Ni(O2)F [C2221] by r2SCAN+U → G 45.5 GPa, Young's modulus (Y) 118 GPa, Poisson's coefficient ν 0.29, D_calc 4.58 g/cc, bulk modulus 91.2 GPa, universal anisotropy factor A_U 4.2
CaYRhGe2 [C2/m] by DFT (r2SCAN) → NN Rh–Ge separation 2.47 angstrom, closest Ge–Ge contact distance 2.58 angstrom, NN Y–Ge separation 3.01 angstrom, NN Ca–Ge separation 3.03 angstrom
Ca2Zn15Ga2 [R-3m] by DFT (r2SCAN) → g(E_F) 0.22 per eV per atom
NiFeV4O12 [C2] by r2SCAN+U → elastic constant C46 3.8 GPa
Y4ZrSb5 [I4/mmm], Mössbauer hyperfine parameters of 121Sb by r2SCAN+rVV10 → ⟨δ⟩ relative to InSb 1.50 mm/s
Na4Sc3AlTe8 [R-3m] by r2SCAN+rVV10 → V/N 28.1 Å³ per atom
Mg14CoBi [P-6m2] by DFT (r2SCAN) → magnetic moment 0.00 μB per atom
KBaFeF6 [P312] by r2SCAN+U → calculated VBM–CBM gap 4.12 eV